Crystal	Space group	System	Theory	Result
tetragonal Nb5S4(101) slab	I4/m, #87	6.2 Å film	r2SCAN+SOC	mean density of states in a window of roughly ±0.2 eV centred on E_F 0.506 states/eV per atom
trigonal Ni2CuIn2(11-20) slab	P3m1, #156	6.3 Å film	hybrid DFT (HSE06)	mean density of states in a window of roughly ±0.2 eV centred on E_F 0.449 states/eV per atom
HfZr3N2	Amm2	(010) surface, 3.8 Å film	DFT-LDA	mean density of states in a window of roughly ±0.2 eV centred on E_F 0.845 states/eV per atom
tetragonal Ta4MoCr	P4/mmm, #123	-	DFT (PBEsol)	mean density of states in a window of roughly ±0.2 eV centred on E_F 1.017 states/eV per atom; Voigt–Reuss–Hill shear modulus 55.30 GPa; Young's modulus E in the Hill approximation 153.4 GPa; elastic stiffness constant C11 362.2 GPa; elastic stiffness constant C12 156.6 GPa; elastic stiffness constant C13 164.8 GPa